Calculated properties

With HSE06 on r²SCAN geometries, we obtain for O_As substitutional defect in the As core of a 60° full dislocation in GaAs [F-43m, no. 216] (Burgers vector 1/2⟨110⟩, line along ⟨110⟩, glide plane (111), core structure: glide set, with a 5/7 ring and a single period, one defect per 16.0 Å of line) (remark: not checked against measurements) a most stable charge state (at the core, Fermi level at mid-gap) of 1 e, a most stable charge state (in the bulk, Fermi level at mid-gap) of 1 e and a transition level above the bulk valence band (+1/-1, in the bulk) of 0.97 eV.